{"compound": "nickel aluminum oxide (NiAl2O4)", "space_group": "Imma, #74", "method": "r2SCAN+U", "shear modulus G [GPa]": 82.7, "Young's modulus E [GPa]": 219, "Poisson coefficient": 0.32, "D_calc [g/cm3]": 4.43, "inverse volume compressibility [GPa]": 206, "A^U": 0.93, "experiment": "NiAl2O4 (spinel, Fd-3m): density = 4.52 g/cm³ (X-ray density)"}
{"compound": "Hg5Se4S", "space_group": "R3m", "method": "r2SCAN+rVV10", "shear modulus G [GPa]": 12.5, "Young's modulus E [GPa]": 34.8, "Poisson coefficient": 0.39, "D_calc [g/cm3]": 7.93, "inverse volume compressibility [GPa]": 54.7, "A^U": 1.8}
{"compound": "PtInBi", "space_group": "F-43m, #216", "method": "DFT (r2SCAN)", "shear modulus G [GPa]": 22.0, "Young's modulus E [GPa]": 61.4, "Poisson coefficient": 0.39, "D_calc [g/cm3]": 11.9, "inverse volume compressibility [GPa]": 95.6, "A^U": 0.25}
{"compound": "Mg2PdCu", "space_group": "P4/mmm", "method": "DFT (r2SCAN)", "shear modulus G [GPa]": 34.5, "Young's modulus E [GPa]": 91.5, "Poisson coefficient": 0.33, "D_calc [g/cm3]": 5.86, "inverse volume compressibility [GPa]": 88.2, "A^U": 3.7}
{"compound": "Cu3ZnSi", "space_group": "R-3m", "method": "DFT (r2SCAN)", "shear modulus G [GPa]": 56.5, "Young's modulus E [GPa]": 146, "Poisson coefficient": 0.29, "D_calc [g/cm3]": 7.10, "inverse volume compressibility [GPa]": 116, "A^U": 0.48}
{"compound": "HfTi2AlN", "space_group": "Cmcm, #63", "method": "DFT (r2SCAN)", "shear modulus G [GPa]": 115, "Young's modulus E [GPa]": 276, "Poisson coefficient": 0.20, "D_calc [g/cm3]": 7.10, "inverse volume compressibility [GPa]": 154, "A^U": 0.11}
{"compound": "Y4Ag2In5", "space_group": "P2/m, #10", "method": "DFT (r2SCAN)", "shear modulus G [GPa]": 30.0, "Young's modulus E [GPa]": 77.7, "Poisson coefficient": 0.30, "D_calc [g/cm3]": 6.92, "inverse volume compressibility [GPa]": 61.2, "A^U": 0.96}
{"compound": "MgPt9Sb2", "space_group": "P4/mmm", "method": "DFT (r2SCAN)", "shear modulus G [GPa]": 54.2, "Young's modulus E [GPa]": 150, "Poisson coefficient": 0.38, "D_calc [g/cm3]": 17.4, "inverse volume compressibility [GPa]": 205, "A^U": 0.28}